1. Ca₃Ni₇Sn₂ in No. 166: DFT (r2SCAN) atomic volume 16.5 Å^3/atom
2. BiIn₂GaS₆ in No. 11: r²SCAN+rVV10 ratio of bulk to shear moduli (K/G) 1.72, longitudinal wave speed c_L 3.87 km s⁻¹, speed of sound (transverse waves) 2.22 km s⁻¹, average sound speed v_avg 2.46 km s⁻¹, Debye temperature θ_D 257 K, glass limit of κ_lat 0.57 W m-1 K-1
3. HgCdS₂ in No. 160: r²SCAN+rVV10 bulk modulus B_0 62 GPa
4. Lu₂Sc₃S₆ in No. 12: DFT (r2SCAN) reflection dip wavelength λ_dip 520 nm, reflectance R(λ_dip) 7 %